{"compound": "Pd₉PtFe₂", "space_group": "P4/mmm, no. 123", "method": "GGA-PBE", "density [g/cm³]": 11.71, "mean distance to the nearest neighbour [Å]": 2.721, "lattice constant a [Å]": 3.916, "lattice constant c [Å]": 11.69, "mean distance from the Pd site to its 12 nearest neighbours [Å]": 2.765}